Computed values

formula; symmetry; system; functional; remark; result
orthorhombic CsKAgSb(110) surface; Ama2; film 10.2 angstroms in thickness; r2SCAN+D3(BJ); -; ionization energy 2.01 eV
Ca2LaFeO6; R-3; -; r2SCAN+rVV10; not the ground state; largest spin moment on one atom 2.553 μB
trigonal RuCu3Al6; P3m1; Sn substituting for Al (Sn_Al) (site 3 of 6), 1 of 24 replaced; MACE-MPA-0 (machine-learned potential); -; substitution energy 0.88 eV
ScGaAl; -; slab cut parallel to the (001) plane, thickness t ≈ 8 Å (ordered-cell indices), In substitution at the outermost Ga sites; mBEEF; -; work function 3.72 eV
tetragonal Mg5Ga4Al4; I4/m; -; r²SCAN; -; volume 18.7 Å³ per atom
monoclinic Ti6C5; C2/m; -; r²SCAN; -; "lattice constant a 5.318 Å; lattice constant b 9.181 Å; lattice constant c 5.312 Å; density 4.721 g/cm³; mean distance to the nearest neighbour 2.082 Å; β of the conventional cell 109.6 °"
monoclinic AuAlS2(001) surface; C2/c; film 5.8 angstroms in thickness; r²SCAN; -; surface energy 0.30 J/m²
Y2MnIr4Si3; P-4m2; Zr substituting for Y, 1 in 8; HSE; "not the ground state; doubtful: the cells may differ in a second way, such as a distortion that only some of them made, so their differences needn't come from the stated change"; substitution energy 0.41 eV
orthorhombic Ni2Cu5Al; Pbam; neutral vacancy on the Ni sublattice (V_Ni), 32-atom supercell; r²SCAN; -; density of states within about 0.4 eV of the Fermi level 0.342 states/eV per atom
trigonal CsPbTlBr6; P312; -; r2SCAN+rVV10; -; electron effective mass 1.35 electron masses
Y2Ni2Sn; -; slab cut parallel to the (010) plane, about 11 Å thick, with gold in place of the outermost nickel; HISS; -; density of states within about 0.2 eV of the Fermi level 0.425 states/eV per atom
monoclinic Ba3SrCd4Sb4Br4; Pm; -; GGA-PBEsol; -; volume 33.0 Å³ per atom